Crystal; Case; Functional; Remark; Log10 of the zero-point-corrected forward rate per second (at 125 °C); Log10 of the zero-point-corrected forward rate per second (at 400 °C); Log10 of the zero-point-corrected reverse rate per second (at 125 °C); Log10 of the zero-point-corrected reverse rate per second (at 400 °C)
O vacancy near the interface of nitrided SiO2 on Si(001); 1.2 Å into the amorphous SiO2 from interface 1, total charge 0, reaction: Si-Si + H2 → Si-H + H-Si; r2SCAN + transition-state theory with a kT/h prefactor; "one path at one site in one model; not checked against measurements"; -17.4; -4.8; -13.0; -2.2